Calculated properties

With BEEF-vdW on rescaled rev-vdW-DF2 geometries, we obtain for outward diffusion of O at the TiN(100) surface (least tightly bound of 4 adsorbed O per cell (5.6 per nm²), returning to its most stable surface site from its most stable site up to 2.15 Å below, with the others kept on the surface) (remark: not checked against measurements; a host atom moved far off its site; a lower route may have been missed) an overall electronic energy barrier (w/o ZPVE) of 0.24 eV.
With DFT (r2SCAN), we obtain for an Al vacancy near the heterointerface of Al0.5Ga0.5N grown pseudomorphically on GaN(0001) (Al0.5Ga0.5N side of interface 2, which is the N-polar (000-1) face of GaN, 1.0 Å in, 4 N nearest neighbours) (remark: one site in one model; a metastable level in HSE06; the defect moves or rebonds away from this site; not converged with the cell's size; the same calculation in HSE06 missed its lab check) a thermodynamic charge-state transition energy (+3/+2) from the valence band top of GaN of 0.38 eV.
Calculations on an O atom (bonded to 4 In; 2.90 Å from the defect) at interstitial H (charge -1; as a hydroxyl; nearest metals Ga at 2.5 Å, Ga at 2.5 Å, In at 2.6 Å, In at 2.7 Å and In at 2.8 Å) in a-InGaZnO (In:Ga:Zn = 4:1:1) with DFT (r2SCAN) (remark: such values missed their lab check; a learned potential made the glass; the structure isn't a minimum in HSE06; metals trap two of the electrons, and in HSE06 such forms are almost never as stable as charge +1) yield a ¹⁷O quadrupolar coupling constant C_Q of 1.59 MHz and an EFG tensor asymmetry of 0.88.
Calculations on the adsorbed product of the step O-H* + SiH2(NEt2)2 → O-SiH2(NEt2)* + HNEt2 on hydroxylated cubic bixbyite In2O3(111) (3.4 bridging OH/nm²) (θ = 0.56 nm⁻²) with r²SCAN on r²SCAN+rVV10 geometries (remark: the product may have lower forms) yield a ΔE_vac (adsorbate-covered minus adsorbate-free surface) of 0.06 eV.
With r²SCAN on HSE06 geometries, we obtain for Ag on Zn's site next to a vacancy of Zn in wurtzite ZnO (P63mc) (charge -2, spin 1/2, about Cs symmetry, nucleus: Zn with 4 O at 1.89 to 2.00 Å, 2.96 Å from the atom with the most spin, mean of 2 alike) (remark: the isotropic part lacks core polarization) a ⁶⁷Zn Fermi contact parameter a of -4.33 MHz and a ⁶⁷Zn anisotropic hyperfine constant b (A∥ = a + 2b) of 0.58 MHz.
With DFT (r2SCAN), we obtain for an O atom (bonded to 2 In and 1 Ga; 3.90 Å from the defect) at interstitial H (charge -1; as a hydroxyl; nearest metals Ga at 2.4 Å, Ga at 2.5 Å, In at 2.5 Å, Ga at 3.3 Å and Ga at 3.5 Å) in a-InGaZnO (In:Ga:Zn = 1:4:1) (remark: such values missed their lab check; a learned potential made the glass; the structure isn't a minimum in HSE06; metals trap two of the electrons, and in HSE06 such forms are almost never as stable as charge +1; includes a lasting rearrangement of the glass) a ¹⁷O quadrupolar coupling constant C_Q of 4.94 MHz and an EFG tensor asymmetry of 0.19.
Calculations on K substituting for In (KIn) in InAl3As4 (P-43m) (ordered phase of the alloy) with hybrid DFT (HSE06) yield a 0–0 transition energy for electron capture starting from charge state -1 of 0.99 eV, a reorganisation energy λ for electron capture by a centre of charge -1 of 0.18 eV, an average phonon energy for electron capture in charge state -1 of 36 meV, a lower bound on the Huang–Rhys factor S for electron capture in charge state -1 of 5.0, a classical ΔEb for nonradiative electron capture at charge -1 of 0.92 eV and a vertical emission energy for radiative electron capture by the -1 state of 0.81 eV.
Calculations on CH3C(C)C(C)CH2* → CH2C(C)C(C)CH2* + H* on Al/Ru-terminated RuAl(110) with optB88-vdW//rev-vdW-DF2 (remark: the same calculation in rev-vdW-DF2 missed its lab check) yield an activation barrier relative to the adsorbed reactant of 0.77 eV.
With DFT (r2SCAN), we obtain for an N atom (bonded to 5 Ta at 2.08 to 2.22 Å; 2.1 Å from the defect's centre; 1.5 Å into the electrode from the electrode's outer plane) at interstitial H (3.2 Å into the electrode from the electrode's outer plane) in a stack of amorphous HfO2 sandwiched between TaN(001) electrodes with 4.8 additional O atoms/nm² (remark: one small model of the interface; the stack has a lower, rebuilt form) a net atomic charge of N from Bader analysis of the ground state of -1.62 e.
With r²SCAN+rVV10, we obtain for 5-atom Cu cluster on clean Ge(100), p(2×2) asymmetric-dimer reconstruction (remark: this method missed its lab check; reactions weren't searched for, so a lower one may exist) an energy of the surface-bond-breaking configuration relative to the lowest-energy intact configuration of -0.82 eV.
With a collision-limit estimate on ωB97M-V//PBE0-D3(BJ), we obtain for the gas-phase reaction RhH(PF3)4 → RhH(PF3)3 + PF3 (remark: not checked against measurements) an upper limit of log10 k∞ (k∞ in s⁻¹) at 200 °C of 6.3, an upper limit of log10 k∞ (k∞ in s⁻¹) at 300 °C of 8.7 and an upper limit of log10 k∞ (k∞ in s⁻¹) at 400 °C of 10.4.
Calculations on Hf substituting for one Sc atom at a depth of 4.8 Å in Sc-terminated ScSi(010) (axis convention c < a < b) with rev-vdW-DF2 (remark: run without spin, though it may be magnetic) yield a vertical offset of Hf above the highest atoms of the clean substrate of -4.84 Å, a deviation of the hafnium atom from the regular lattice position of 0.02 Å, a r(Hf–nearest Si) of 2.72 Å, a r(Hf–nearest Sc) of 3.29 Å, a q_Bader(Hf) of 1.15 e and a largest shift in a host atom's position of 0.05 Å.